Relaxed structures from a DFT study of F on N's site next to Fe on Ga's site in GaN (P63mc)

They can include metastable forms and reference structures, such as a clean host or a free molecule. Learned potentials proposed many of the starting structures, and made any amorphous part.

A periodic cell (FFeGa149N149, charge +1, net moment 4 μB), relaxed in DD-r2SCAN (18.4% exact exchange):
300
Lattice="15.8551 0 0 -7.9275 13.7309 0 0 0 15.4707" pbc="T T T"
Ga -0.002 1.826 0
Ga 3.168 1.83 0.001
Ga 9.513 1.84 0.002
Ga 12.685 1.83 -0.001
Ga 1.602 4.542 0.003
Ga -1.599 4.551 0.001
Ga 4.763 4.573 0
Ga 7.928 4.576 -0.001
Ga 11.091 4.572 0.002
Ga -3.193 7.321 0.009
Ga 3.188 7.313 0.011
Ga 6.348 7.319 0
Ga -4.781 10.069 0.001
Ga 4.795 10.072 0.003
Ga 7.926 10.071 0.001
Ga -3.183 12.837 0.001
Ga -0.009 12.835 0.009
Ga 3.186 12.84 0.001
Ga 6.345 12.819 0
Ga 0.009 7.108 0.065
Ga 1.776 10.169 0.065
Fe -1.924 10.264 0.127
N -0.003 1.833 1.943
N 3.167 1.835 1.944
N 6.341 1.832 1.943
N 9.513 1.832 1.945
N 12.683 1.831 1.942
N -1.586 4.582 1.942
N 1.584 4.58 1.944
N 4.755 4.577 1.943
N 7.927 4.577 1.943
N 11.098 4.576 1.945
N 0.002 7.326 1.941
N 3.171 7.323 1.949
N 6.341 7.324 1.943
N 9.511 7.323 1.943
N -4.765 10.067 1.95
N 1.584 10.066 1.941
N 4.753 10.069 1.944
N 7.922 10.071 1.944
N -6.345 12.817 1.943
N -3.174 12.824 1.95
N 3.166 12.813 1.942
N 6.339 12.816 1.943
N -3.174 7.323 1.951
N -1.59 10.072 2.033
N -0.002 12.818 1.951
Ga 1.584 0.915 2.578
Ga 4.753 0.921 2.582
Ga 7.925 0.923 2.581
Ga 11.097 0.919 2.581
Ga 14.268 0.916 2.579
Ga -0.002 3.659 2.581
Ga 3.173 3.66 2.582
Ga 6.343 3.662 2.578
Ga 9.511 3.662 2.58
Ga 12.679 3.66 2.581
Ga -1.605 6.405 2.595
Ga 1.6 6.401 2.598
Ga 4.764 6.403 2.582
Ga 7.928 6.407 2.578
Ga 11.091 6.405 2.581
Ga 3.184 9.145 2.598
Ga -3.187 9.152 2.608
Ga -0.015 9.162 2.585
Ga 6.344 9.152 2.582
Ga 9.506 9.153 2.582
Ga -4.759 11.901 2.578
Ga -1.592 11.914 2.608
Ga 1.578 11.918 2.595
Ga 4.757 11.902 2.581
Ga 7.927 11.901 2.578
N 1.584 0.917 4.522
N 4.754 0.919 4.525
N 7.927 0.918 4.524
N 11.098 0.915 4.522
N 14.268 0.916 4.522
N -0.001 3.663 4.522
N 3.17 3.664 4.524
N 6.341 3.663 4.522
N 9.512 3.662 4.523
N 12.684 3.662 4.522
N -1.585 6.41 4.529
N 1.584 6.408 4.53
N 4.755 6.408 4.524
N 7.926 6.408 4.522
N 11.096 6.406 4.524
N 0.007 9.15 4.527
N -3.18 9.15 4.546
N 3.17 9.155 4.53
N 6.339 9.154 4.524
N 9.508 9.153 4.525
N -4.758 11.901 4.524
N -1.587 11.909 4.546
N 1.584 11.898 4.529
N 4.755 11.9 4.522
N 7.925 11.901 4.522
Ga -0.001 1.829 5.156
Ga 3.168 1.831 5.157
Ga 6.34 1.833 5.157
Ga 9.512 1.833 5.157
Ga 12.684 1.831 5.157
Ga -1.587 4.574 5.159
Ga 1.584 4.572 5.16
Ga 4.757 4.576 5.158
Ga 7.926 4.577 5.157
Ga 11.096 4.576 5.157
Ga -3.178 7.32 5.166
Ga 0 7.324 5.168
Ga 3.174 7.321 5.163
Ga 6.343 7.323 5.158
Ga 9.51 7.323 5.157
Ga -4.765 10.072 5.163
Ga -1.588 10.07 5.156
Ga 1.584 10.069 5.168
Ga 4.76 10.072 5.16
Ga 7.925 10.071 5.157
Ga -6.344 12.817 5.155
Ga -3.178 12.821 5.163
Ga -0.002 12.823 5.166
Ga 3.173 12.818 5.159
Ga 6.342 12.817 5.156
N -0.001 1.831 7.1
N 3.169 1.832 7.101
N 6.341 1.832 7.101
N 9.513 1.831 7.101
N 12.684 1.831 7.1
N -1.586 4.575 7.101
N 1.585 4.576 7.103
N 4.756 4.577 7.102
N 7.927 4.577 7.101
N 11.098 4.576 7.101
N -3.173 7.32 7.107
N 0 7.323 7.113
N 3.172 7.322 7.104
N 6.341 7.323 7.102
N 9.511 7.323 7.101
N -4.761 10.071 7.105
N -1.584 10.068 7.107
N 1.585 10.069 7.113
N 4.757 10.07 7.103
N 7.925 10.07 7.101
N -6.345 12.817 7.099
N -3.175 12.818 7.105
N 0.001 12.818 7.107
N 3.172 12.817 7.101
N 6.341 12.816 7.1
Ga 1.584 0.915 7.733
Ga 4.755 0.919 7.734
Ga 7.927 0.921 7.734
Ga 11.098 0.918 7.733
Ga 14.269 0.915 7.733
Ga -0.001 3.659 7.734
Ga 3.172 3.66 7.734
Ga 6.342 3.662 7.734
Ga 9.512 3.662 7.733
Ga 12.681 3.66 7.733
Ga -1.59 6.402 7.731
Ga 1.589 6.403 7.732
Ga 4.76 6.405 7.735
Ga 7.927 6.407 7.734
Ga 11.093 6.405 7.734
Ga -3.177 9.154 7.729
Ga -0.002 9.155 7.739
Ga 3.177 9.152 7.732
Ga 6.344 9.153 7.734
Ga 9.509 9.153 7.734
Ga -4.761 11.903 7.734
Ga -1.589 11.905 7.729
Ga 1.587 11.907 7.731
Ga 4.758 11.902 7.734
Ga 7.927 11.901 7.733
N 1.585 0.916 9.678
N 4.756 0.919 9.677
N 7.927 0.919 9.678
N 11.098 0.917 9.678
N 14.269 0.915 9.678
N 0 3.66 9.68
N 3.172 3.661 9.679
N 6.342 3.662 9.679
N 9.512 3.662 9.678
N 12.682 3.661 9.678
N -1.589 6.401 9.678
N 1.591 6.402 9.68
N 4.758 6.407 9.681
N 7.927 6.407 9.679
N 11.095 6.406 9.678
N -3.177 9.152 9.678
N 0 9.153 9.704
N 3.179 9.151 9.68
N 6.343 9.153 9.679
N 9.51 9.152 9.677
N -4.76 11.902 9.677
N -1.587 11.905 9.678
N 1.589 11.906 9.678
N 4.757 11.901 9.68
N 7.927 11.9 9.678
Ga 0 1.828 10.311
Ga 3.17 1.829 10.31
Ga 6.341 1.832 10.312
Ga 9.512 1.833 10.311
Ga 12.684 1.83 10.309
Ga -1.588 4.568 10.31
Ga 1.588 4.567 10.309
Ga 4.759 4.575 10.311
Ga 7.927 4.577 10.312
Ga 11.096 4.576 10.311
Ga -3.178 7.319 10.304
Ga 0 7.298 10.28
Ga 3.177 7.319 10.309
Ga 6.345 7.322 10.311
Ga 9.511 7.323 10.312
Ga -4.766 10.073 10.307
Ga -1.607 10.082 10.289
Ga 1.607 10.082 10.28
Ga 4.766 10.072 10.309
Ga 7.928 10.071 10.31
Ga -6.344 12.817 10.311
Ga -3.179 12.821 10.307
Ga 0 12.823 10.304
Ga 3.177 12.822 10.31
Ga 6.344 12.817 10.311
N -3.171 7.315 12.247
N -4.761 10.073 12.248
N -3.176 12.817 12.248
N 0.007 12.819 12.247
N -0.001 1.831 12.257
N 3.169 1.83 12.255
N 6.342 1.829 12.258
N 9.514 1.832 12.255
N 12.685 1.83 12.255
N -1.585 4.575 12.258
N 1.586 4.574 12.257
N 4.757 4.576 12.257
N 7.927 4.577 12.257
N 11.098 4.575 12.255
N 0.002 7.307 12.256
N 3.172 7.322 12.26
N 6.343 7.323 12.257
N 9.514 7.324 12.258
N -1.593 10.073 12.267
N 1.6 10.075 12.256
N 4.759 10.07 12.257
N 7.927 10.071 12.255
N -6.345 12.817 12.256
N 3.173 12.816 12.258
N 6.342 12.816 12.257
Ga 0.004 9.151 12.632
Ga 1.585 0.914 12.89
Ga 4.755 0.916 12.89
Ga 7.928 0.921 12.892
Ga 11.098 0.921 12.885
Ga 14.27 0.915 12.889
Ga 0 3.656 12.889
Ga 3.176 3.656 12.886
Ga 6.344 3.66 12.89
Ga 9.512 3.662 12.89
Ga 12.679 3.659 12.885
Ga -1.601 6.399 12.877
Ga 1.6 6.394 12.882
Ga 4.765 6.403 12.89
Ga 7.93 6.406 12.89
Ga 11.094 6.404 12.892
Ga -3.194 9.14 12.888
Ga 3.189 9.148 12.882
Ga 6.349 9.152 12.886
Ga 9.511 9.155 12.89
Ga -4.76 11.902 12.888
Ga -1.585 11.927 12.888
Ga 1.585 11.917 12.877
Ga 4.761 11.903 12.889
Ga 7.928 11.901 12.89
F 0.272 8.997 14.731
N 1.582 0.919 14.835
N 4.749 0.932 14.834
N 7.938 0.927 14.836
N 11.097 0.921 14.832
N 14.267 0.917 14.834
N -0.001 3.664 14.837
N 3.178 3.66 14.832
N 6.344 3.663 14.835
N 9.512 3.662 14.834
N 12.679 3.66 14.832
N -1.589 6.411 14.829
N 1.603 6.392 14.833
N 4.758 6.407 14.836
N 7.927 6.405 14.835
N 11.093 6.393 14.836
N -3.247 9.099 14.8
N 3.193 9.146 14.833
N 6.347 9.149 14.832
N 9.495 9.152 14.834
N -4.765 11.904 14.833
N 1.581 11.901 14.829
N 4.754 11.899 14.837
N 7.923 11.901 14.835
N -1.576 11.993 14.8
Ga 6.342 1.832 15.468
Ga 9.511 7.322 15.468
Ga -6.347 12.818 15.469

A periodic cell (FFeGa149N149, charge +2, net moment 5 μB), relaxed in r2SCAN:
300
Lattice="15.919 0 0 -7.9595 13.7863 0 0 0 15.5531" pbc="T T T"
Ga 0 1.832 0.001
Ga 3.182 1.838 0.001
Ga 6.368 1.847 0.003
Ga 9.551 1.844 0.002
Ga 12.735 1.835 0.001
Ga -1.611 4.555 0.004
Ga 1.609 4.558 0.004
Ga 4.783 4.592 0.003
Ga 7.959 4.596 0.001
Ga 11.135 4.593 0.002
Ga -3.203 7.342 0.019
Ga 3.204 7.344 0.02
Ga 9.544 7.348 0.002
Ga 6.372 7.35 0.002
Ga -4.82 10.114 0.004
Ga 4.804 10.118 0.007
Ga 7.956 10.112 0.001
Fe 1.702 10.174 0.036
Ga -6.374 12.871 0.001
Ga -3.208 12.901 0.004
Ga 0.002 12.89 0.02
Ga 3.205 12.888 0.007
Ga 6.373 12.871 0
Ga -0.004 7.092 0.088
Ga -1.82 10.237 0.088
N 0 1.84 1.951
N 3.183 1.838 1.951
N 6.367 1.838 1.953
N 9.552 1.838 1.952
N 12.736 1.839 1.952
N -1.592 4.599 1.952
N 1.592 4.599 1.952
N 4.775 4.595 1.953
N 7.959 4.596 1.952
N 11.144 4.596 1.952
N -3.184 7.353 1.961
N 0 7.352 1.96
N 3.185 7.353 1.96
N 6.368 7.354 1.952
N 9.551 7.354 1.952
N -4.773 10.109 1.952
N -1.593 10.111 1.96
N 1.593 10.111 1.952
N 4.775 10.11 1.953
N 7.96 10.111 1.952
N -6.367 12.867 1.951
N -3.181 12.866 1.952
N 0 12.869 1.96
N 3.183 12.868 1.953
N 6.368 12.868 1.951
Ga 1.591 0.919 2.595
Ga 4.775 0.926 2.598
Ga 7.96 0.932 2.6
Ga 11.144 0.925 2.597
Ga 14.328 0.919 2.595
Ga 0 3.671 2.598
Ga 3.189 3.673 2.598
Ga 6.369 3.678 2.596
Ga 9.549 3.677 2.595
Ga 12.73 3.673 2.598
Ga -1.614 6.421 2.621
Ga 1.614 6.422 2.62
Ga 4.787 6.428 2.6
Ga 7.959 6.432 2.595
Ga 11.132 6.428 2.6
Ga -3.206 9.179 2.621
Ga 0 9.191 2.605
Ga 3.203 9.183 2.611
Ga 6.373 9.189 2.597
Ga 9.545 9.189 2.598
Ga 7.959 11.949 2.595
Ga -4.78 11.951 2.598
Ga -1.591 11.973 2.62
Ga 1.595 11.969 2.611
Ga 4.78 11.951 2.598
N 1.592 0.92 4.544
N 4.776 0.919 4.546
N 7.959 0.92 4.548
N 11.143 0.919 4.546
N 14.327 0.92 4.544
N 0 3.677 4.545
N 3.183 3.677 4.546
N 6.367 3.677 4.546
N 9.551 3.677 4.545
N 12.735 3.677 4.546
N 4.776 6.434 4.548
N 7.959 6.434 4.545
N 11.143 6.434 4.547
N -0.002 9.19 4.542
N 6.367 9.191 4.546
N 9.552 9.191 4.546
N -4.775 11.948 4.545
N 4.776 11.949 4.546
N 7.96 11.948 4.544
N -1.592 6.435 4.557
N 1.591 6.435 4.556
N -3.183 9.191 4.557
N 3.183 9.192 4.552
N -1.592 11.947 4.556
N 1.591 11.948 4.552
Ga 0 1.836 5.186
Ga 3.182 1.838 5.186
Ga 6.367 1.841 5.188
Ga 9.552 1.841 5.187
Ga 12.736 1.838 5.186
Ga -1.593 4.588 5.191
Ga 1.592 4.588 5.191
Ga 4.777 4.594 5.188
Ga 7.959 4.596 5.186
Ga 11.141 4.594 5.188
Ga -3.191 7.349 5.195
Ga 0 7.351 5.198
Ga 3.19 7.351 5.193
Ga 6.37 7.353 5.187
Ga 9.548 7.353 5.188
Ga -4.783 10.114 5.191
Ga -1.594 10.111 5.198
Ga 1.594 10.111 5.192
Ga 4.782 10.113 5.189
Ga 7.959 10.112 5.186
Ga -6.37 12.869 5.186
Ga -3.19 12.872 5.191
Ga 0.001 12.874 5.193
Ga 3.189 12.871 5.189
Ga 6.37 12.869 5.185
N 0 1.838 7.137
N 3.183 1.838 7.138
N 6.367 1.838 7.139
N 9.551 1.839 7.138
N 12.735 1.838 7.137
N -1.592 4.593 7.14
N 1.591 4.594 7.14
N 4.775 4.595 7.139
N 7.959 4.596 7.137
N 11.143 4.595 7.139
N -3.186 7.352 7.143
N -0.001 7.355 7.15
N 3.185 7.352 7.142
N 6.368 7.353 7.138
N 9.55 7.353 7.139
N -4.778 10.111 7.14
N -1.591 10.109 7.15
N 1.59 10.109 7.147
N 4.777 10.111 7.139
N 7.959 10.111 7.137
N -6.368 12.868 7.137
N -3.186 12.868 7.14
N 0 12.869 7.142
N 3.185 12.868 7.139
N 6.368 12.868 7.137
Ga 1.591 0.919 7.775
Ga 4.775 0.923 7.776
Ga 7.959 0.925 7.776
Ga 11.144 0.922 7.775
Ga 14.327 0.919 7.775
Ga 0 3.673 7.777
Ga 3.186 3.674 7.776
Ga 6.368 3.677 7.776
Ga 9.55 3.677 7.776
Ga 12.732 3.674 7.776
Ga -1.599 6.427 7.772
Ga 1.598 6.428 7.772
Ga 4.78 6.431 7.776
Ga 7.959 6.433 7.776
Ga 11.137 6.431 7.777
Ga -3.193 9.189 7.772
Ga 0 9.191 7.782
Ga 3.191 9.19 7.771
Ga 6.37 9.19 7.775
Ga 9.547 9.19 7.776
Ga 7.959 11.949 7.775
Ga -4.78 11.95 7.777
Ga -1.595 11.957 7.772
Ga 1.594 11.956 7.771
Ga 4.779 11.95 7.775
N 1.591 0.919 9.729
N 4.775 0.921 9.73
N 7.959 0.921 9.731
N 11.143 0.921 9.729
N 14.327 0.919 9.729
N 0 3.676 9.731
N 3.185 3.676 9.73
N 6.368 3.677 9.729
N 9.55 3.677 9.729
N 12.732 3.675 9.73
N -1.6 6.427 9.73
N 1.598 6.428 9.73
N 4.777 6.433 9.731
N 7.959 6.433 9.729
N 11.141 6.433 9.731
N -3.194 9.188 9.73
N 3.191 9.189 9.73
N 6.369 9.19 9.729
N 9.549 9.19 9.73
N -4.777 11.949 9.731
N 4.776 11.949 9.73
N 7.959 11.948 9.729
N -1.594 11.957 9.73
N 1.593 11.956 9.73
N -0.001 9.191 9.763
Ga -0.001 7.32 10.327
Ga -1.621 10.126 10.327
Ga 1.619 10.126 10.33
Ga -0.001 1.835 10.366
Ga 3.182 1.838 10.364
Ga 6.367 1.842 10.365
Ga 9.552 1.841 10.366
Ga 12.736 1.837 10.365
Ga -1.596 4.584 10.364
Ga 1.594 4.584 10.364
Ga 4.778 4.594 10.365
Ga 7.959 4.596 10.366
Ga 11.14 4.593 10.366
Ga -3.193 7.348 10.362
Ga 3.191 7.349 10.362
Ga 6.37 7.352 10.366
Ga 9.547 7.352 10.366
Ga -4.788 10.113 10.364
Ga 4.786 10.114 10.363
Ga 7.958 10.112 10.365
Ga -6.371 12.869 10.366
Ga -3.193 12.876 10.364
Ga 0 12.876 10.362
Ga 3.192 12.875 10.363
Ga 6.37 12.869 10.365
N 0 1.838 12.321
N 3.182 1.838 12.319
N 6.367 1.839 12.321
N 9.551 1.838 12.322
N 12.736 1.837 12.32
N -1.593 4.594 12.323
N 1.591 4.595 12.323
N 4.775 4.596 12.321
N 7.959 4.596 12.32
N 11.142 4.595 12.321
N -0.002 7.335 12.323
N -3.185 7.352 12.324
N 3.183 7.352 12.323
N 6.367 7.353 12.322
N 9.55 7.353 12.321
N -4.778 10.111 12.323
N -1.609 10.118 12.323
N 1.603 10.117 12.331
N 4.777 10.113 12.321
N 7.958 10.112 12.32
N -6.368 12.868 12.321
N -3.185 12.867 12.323
N -0.001 12.867 12.323
N 3.186 12.867 12.321
N 6.368 12.868 12.321
Ga -0.005 9.189 12.631
Ga -1.61 6.42 12.947
Ga 1.607 6.422 12.946
Ga -3.205 9.183 12.947
Ga 3.207 9.183 12.949
Ga -1.595 11.968 12.946
Ga 1.596 11.973 12.949
Ga 1.591 0.919 12.957
Ga 4.774 0.926 12.953
Ga 7.959 0.929 12.958
Ga 11.144 0.925 12.956
Ga 14.327 0.919 12.958
Ga -0.001 3.67 12.957
Ga 3.189 3.672 12.953
Ga 6.369 3.678 12.957
Ga 9.549 3.677 12.958
Ga 12.729 3.671 12.953
Ga 4.784 6.429 12.958
Ga 7.958 6.431 12.958
Ga 11.133 6.428 12.958
Ga 6.372 9.189 12.956
Ga 9.543 9.189 12.953
Ga 7.959 11.949 12.958
Ga -4.781 11.951 12.957
Ga 4.782 11.952 12.957
N 1.593 0.92 14.912
N 4.778 0.927 14.909
N 7.957 0.92 14.914
N 11.141 0.923 14.911
N 14.326 0.921 14.912
N 0 3.68 14.914
N 3.191 3.675 14.909
N 6.369 3.678 14.911
N 9.549 3.677 14.912
N 12.726 3.673 14.909
N -1.606 6.431 14.908
N 1.601 6.438 14.908
N 4.775 6.432 14.914
N 7.958 6.432 14.912
N 11.144 6.434 14.914
N -3.193 9.181 14.909
F -0.039 9.169 14.919
N 3.192 9.182 14.91
N 6.369 9.188 14.911
N 9.543 9.185 14.909
N -4.773 11.947 14.914
N 4.775 11.948 14.913
N 7.96 11.947 14.912
N -1.584 11.955 14.908
N 1.588 11.961 14.91

A periodic cell (FFeGa149N149, charge +1, net moment 4 μB), relaxed in r2SCAN:
300
Lattice="15.919 0 0 -7.9595 13.7863 0 0 0 15.5531" pbc="T T T"
Ga -0.002 1.834 0.001
Ga 3.182 1.836 0.002
Ga 6.367 1.838 -0.001
Ga 9.551 1.846 0.003
Ga 12.736 1.838 0.001
Ga -1.605 4.569 0.002
Ga 1.609 4.56 0.004
Ga 4.782 4.591 0.001
Ga 7.96 4.595 0
Ga 11.136 4.592 0.003
Ga 3.2 7.343 0.012
Ga 6.374 7.349 0.001
Ga -3.202 7.352 0.011
Ga 9.551 7.353 -0.001
Ga -4.795 10.114 0.005
Ga 4.815 10.113 0.004
Ga 7.96 10.112 0.002
Ga -6.374 12.871 -0.001
Ga -3.197 12.881 0.005
Ga -0.009 12.883 0.011
Ga 3.2 12.892 0.002
Ga 6.37 12.871 0.001
Ga 0.008 7.138 0.065
Ga 1.782 10.21 0.065
Fe -1.945 10.314 0.134
N -0.003 1.84 1.953
N 3.179 1.842 1.954
N 6.366 1.84 1.953
N 9.551 1.839 1.955
N 12.734 1.839 1.952
N -1.593 4.6 1.952
N 1.59 4.598 1.954
N 4.774 4.596 1.953
N 7.959 4.596 1.953
N 11.142 4.595 1.955
N -3.188 7.354 1.96
N 0.002 7.354 1.951
N 3.184 7.352 1.958
N 6.366 7.353 1.953
N 9.549 7.353 1.953
N -4.787 10.108 1.962
N -1.6 10.114 2.03
N 1.591 10.107 1.951
N 4.772 10.11 1.954
N 7.953 10.112 1.954
N -6.371 12.869 1.952
N -3.188 12.878 1.962
N -0.003 12.869 1.96
N 3.179 12.865 1.952
N 6.364 12.868 1.953
Ga 1.59 0.919 2.594
Ga 4.772 0.926 2.597
Ga 7.957 0.927 2.596
Ga 11.142 0.923 2.595
Ga 14.326 0.92 2.594
Ga -0.002 3.674 2.596
Ga 3.186 3.675 2.597
Ga 6.368 3.676 2.593
Ga 9.549 3.677 2.595
Ga 12.73 3.675 2.595
Ga -1.612 6.431 2.609
Ga 1.606 6.426 2.612
Ga 4.783 6.429 2.597
Ga 7.96 6.432 2.593
Ga 11.135 6.432 2.596
Ga -3.201 9.189 2.62
Ga -0.016 9.2 2.592
Ga 3.197 9.182 2.612
Ga 6.37 9.189 2.597
Ga 9.543 9.19 2.597
Ga -4.779 11.95 2.594
Ga 7.958 11.949 2.594
Ga -1.599 11.964 2.62
Ga 1.584 11.966 2.609
Ga 4.776 11.951 2.596
N 1.59 0.921 4.545
N 4.773 0.924 4.549
N 7.959 0.921 4.547
N 11.142 0.919 4.546
N 14.325 0.92 4.545
N -0.001 3.677 4.545
N 3.182 3.679 4.547
N 6.366 3.678 4.545
N 9.55 3.677 4.546
N 12.734 3.677 4.546
N 4.775 6.434 4.547
N 7.958 6.434 4.545
N 11.141 6.433 4.547
N 0.005 9.188 4.545
N 6.365 9.191 4.547
N 9.546 9.19 4.549
N -4.778 11.949 4.548
N 4.774 11.948 4.545
N 7.957 11.949 4.545
N -1.592 6.436 4.552
N 1.59 6.434 4.552
N -3.193 9.188 4.567
N 3.182 9.191 4.552
N 1.59 11.946 4.552
N -1.594 11.957 4.568
Ga -0.001 1.837 5.185
Ga 3.181 1.839 5.186
Ga 6.366 1.841 5.186
Ga 9.55 1.84 5.186
Ga 12.735 1.838 5.185
Ga -1.593 4.592 5.187
Ga 1.591 4.591 5.188
Ga 4.776 4.594 5.187
Ga 7.958 4.596 5.186
Ga 11.141 4.595 5.186
Ga -3.191 7.35 5.194
Ga -0.001 7.354 5.193
Ga 3.187 7.351 5.191
Ga 6.368 7.352 5.187
Ga 9.548 7.353 5.186
Ga -4.785 10.113 5.191
Ga -1.594 10.111 5.183
Ga 1.59 10.109 5.193
Ga 4.779 10.113 5.188
Ga 7.957 10.111 5.186
Ga -6.371 12.869 5.184
Ga -3.192 12.873 5.191
Ga -0.002 12.874 5.194
Ga 3.186 12.87 5.187
Ga 6.368 12.869 5.185
N -0.002 1.838 7.137
N 3.182 1.839 7.138
N 6.367 1.839 7.138
N 9.551 1.839 7.138
N 12.735 1.838 7.137
N -1.593 4.593 7.138
N 1.591 4.594 7.139
N 4.775 4.595 7.139
N 7.959 4.596 7.138
N 11.142 4.595 7.138
N -3.186 7.35 7.143
N 0 7.353 7.146
N 3.185 7.352 7.14
N 6.367 7.353 7.139
N 9.55 7.352 7.138
N -4.78 10.112 7.142
N -1.591 10.109 7.142
N 1.591 10.11 7.146
N 4.776 10.111 7.139
N 7.957 10.111 7.138
N -6.371 12.869 7.137
N -3.188 12.87 7.142
N 0.001 12.87 7.143
N 3.185 12.868 7.138
N 6.366 12.868 7.137
Ga 1.59 0.919 7.776
Ga 4.774 0.922 7.776
Ga 7.959 0.924 7.777
Ga 11.143 0.922 7.775
Ga 14.326 0.919 7.775
Ga -0.001 3.674 7.776
Ga 3.185 3.675 7.777
Ga 6.368 3.677 7.777
Ga 9.55 3.677 7.776
Ga 12.732 3.675 7.775
Ga -1.597 6.429 7.772
Ga 1.595 6.429 7.773
Ga 4.779 6.431 7.777
Ga 7.959 6.433 7.777
Ga 11.138 6.431 7.777
Ga -3.19 9.191 7.77
Ga -0.002 9.192 7.779
Ga 3.189 9.19 7.773
Ga 6.369 9.19 7.777
Ga 9.548 9.19 7.776
Ga 4.777 11.95 7.776
Ga 7.958 11.949 7.776
Ga -4.78 11.951 7.776
Ga -1.595 11.953 7.77
Ga 1.593 11.954 7.772
N 1.591 0.92 9.729
N 4.776 0.922 9.729
N 7.959 0.922 9.729
N 11.143 0.921 9.729
N 14.327 0.919 9.729
N 0 3.675 9.73
N 3.185 3.675 9.73
N 6.368 3.676 9.73
N 9.55 3.677 9.729
N 12.733 3.675 9.729
N -1.596 6.427 9.727
N 1.598 6.428 9.729
N 4.777 6.433 9.731
N 7.959 6.433 9.73
N 11.14 6.432 9.729
N -3.189 9.189 9.727
N 3.191 9.188 9.729
N 6.369 9.19 9.73
N 9.549 9.189 9.729
N -4.779 11.95 9.728
N 4.776 11.948 9.73
N 7.958 11.948 9.729
N -1.594 11.953 9.727
N 1.595 11.954 9.727
N 0.001 9.19 9.751
Ga 0 7.328 10.335
Ga -1.612 10.121 10.342
Ga 1.613 10.122 10.335
Ga 0 1.835 10.367
Ga 3.183 1.836 10.367
Ga 6.366 1.839 10.369
Ga 9.551 1.841 10.367
Ga 12.736 1.838 10.365
Ga -1.594 4.587 10.365
Ga 1.594 4.586 10.365
Ga 4.778 4.593 10.367
Ga 7.959 4.595 10.368
Ga 11.141 4.594 10.367
Ga -3.19 7.349 10.36
Ga 3.19 7.349 10.365
Ga 6.37 7.352 10.367
Ga 9.55 7.353 10.369
Ga -4.784 10.113 10.364
Ga 4.785 10.112 10.365
Ga 7.961 10.111 10.367
Ga -6.37 12.868 10.367
Ga -3.191 12.873 10.364
Ga 0 12.874 10.36
Ga 3.19 12.873 10.365
Ga 6.37 12.868 10.367
N -0.001 1.838 12.321
N 3.183 1.836 12.32
N 6.367 1.836 12.323
N 9.552 1.839 12.32
N 12.736 1.837 12.32
N -1.591 4.593 12.322
N 1.592 4.592 12.321
N 4.776 4.594 12.322
N 7.959 4.595 12.321
N 11.143 4.594 12.32
N -3.184 7.346 12.312
N 0.002 7.336 12.319
N 3.185 7.352 12.324
N 6.369 7.352 12.322
N 9.553 7.354 12.323
N -4.778 10.113 12.314
N -1.599 10.114 12.328
N 1.607 10.116 12.319
N 4.779 10.111 12.321
N 7.96 10.111 12.32
N -6.371 12.869 12.319
N -3.188 12.867 12.314
N 0.006 12.87 12.312
N 3.186 12.867 12.322
N 6.367 12.868 12.321
Ga 0.003 9.189 12.704
Ga -1.606 6.425 12.946
Ga 1.592 11.964 12.946
Ga 1.591 0.918 12.96
Ga 4.774 0.918 12.961
Ga 7.96 0.924 12.962
Ga 11.143 0.924 12.955
Ga 14.327 0.919 12.958
Ga 0 3.671 12.958
Ga 3.189 3.67 12.956
Ga 6.37 3.675 12.96
Ga 9.55 3.677 12.959
Ga 12.73 3.673 12.955
Ga 1.606 6.42 12.951
Ga 4.784 6.428 12.96
Ga 7.962 6.432 12.96
Ga 11.139 6.43 12.962
Ga -3.204 9.178 12.958
Ga 3.202 9.185 12.951
Ga 6.375 9.189 12.956
Ga 9.551 9.192 12.961
Ga 7.96 11.949 12.96
Ga -4.78 11.95 12.958
Ga -1.591 11.971 12.958
Ga 4.78 11.95 12.958
F 0.274 9.032 14.803
N 1.588 0.923 14.913
N 4.769 0.93 14.914
N 7.969 0.928 14.915
N 11.142 0.924 14.91
N 14.325 0.92 14.912
N -0.001 3.678 14.915
N 3.192 3.673 14.91
N 6.37 3.676 14.913
N 9.55 3.677 14.912
N 12.73 3.674 14.91
N -1.596 6.436 14.906
N 1.61 6.417 14.911
N 4.777 6.432 14.914
N 7.96 6.432 14.913
N 11.14 6.421 14.915
N -3.247 9.141 14.881
N 3.207 9.183 14.911
N 6.374 9.186 14.91
N 9.538 9.191 14.914
N 4.774 11.947 14.915
N 7.954 11.949 14.913
N -4.787 11.955 14.909
N -1.581 12.028 14.881
N 1.588 11.95 14.906
